CoMnLa2Si6 (space group Amm2) by r²SCAN → Co–neighbour distance averaged over the 5 closest atoms 2.291 Å